First-principles data

With GGA-PBEsol, we obtain for Mo2IrNi (P4/mmm) a C13 of 228.3 GPa, a C33 of 468.1 GPa, a C44 of 188.8 GPa, a Poisson's ratio from the Hill-averaged bulk and shear moduli of 0.291, a polycrystalline longitudinal elastic wave velocity v_l of 6.075 km/s and a polycrystalline shear wave velocity of 3.298 km/s.